First-principles data

## Co4Si (I4/m), -0.5% uniaxial strain along [001]
MACE-MPA-0 (machine-learned potential) results
atomic volume: 11 Å³/atom

## Au2Pt (Immm)
hybrid DFT (HSE06) results
atomic volume: 17 Å³/atom

## WMoTa10 (C2/m)
PET-MAD-S 1.6 (machine-learned potential) results
atomic volume: 18 Å³/atom

## Li4AgI5 (R3m)
vdW-DF-C09 results
atomic volume: 33 Å³/atom